{"compound": "chalcopyrite zinc silicon arsenide", "method": "Boltzmann equation in the hybrid HSE06", "share of the lattice thermal conductivity that is tunnelling between modes at 300 K by the Boltzmann equation in HSE06 [%]": 0.75, "ratio of the best direction's lattice thermal conductivity to the worst's at 300 K by the Boltzmann equation in HSE06": 1.02, "lattice thermal conductivity in its worst direction at 300 K by the Boltzmann equation in HSE06 [W/(m K)]": 20.76, "mean width of the phonons, as a share of their frequency, in HSE06 at 300 K [%]": 0.5, "mean lattice thermal conductivity at 300 K by the Boltzmann equation in HSE06 [W/(m K)]": 21.04, "experiment": "thermal conductivity 0.14 W/(cm K) (300 K)"}
{"compound": "ZnMnO3", "space_group": "R-3, rhombohedral", "method": "Boltzmann equation in the hybrid HSE06", "share of the lattice thermal conductivity that is tunnelling between modes at 300 K by the Boltzmann equation in HSE06 [%]": 3.27, "mean width of the phonons, as a share of their frequency, in HSE06 at 300 K [%]": 1.5}
{"compound": "Zr3Al3N", "space_group": "Fd-3m, cubic", "method": "Boltzmann equation in the hybrid HSE06", "share of the lattice thermal conductivity that is tunnelling between modes at 300 K by the Boltzmann equation in HSE06 [%]": 3.32, "mean width of the phonons, as a share of their frequency, at 300 K by the Boltzmann equation in HSE06 [%]": 0.52}
{"compound": "SnAsN3", "space_group": "P21, monoclinic", "method": "Boltzmann equation in the hybrid HSE06", "share of the lattice thermal conductivity that is tunnelling between modes at 300 K by the Boltzmann equation in HSE06 [%]": 0.87, "ratio of the lattice thermal conductivity in HSE06 at 300 K in the best direction to that in the worst": 1.24, "lattice thermal conductivity in HSE06 at 300 K in the worst direction [W/(m K)]": 9.94, "mean width of the phonons, as a share of their frequency, in HSE06 at 300 K [%]": 1.1, "mean lattice thermal conductivity at 300 K by the Boltzmann equation in HSE06 [W/(m K)]": 11.45}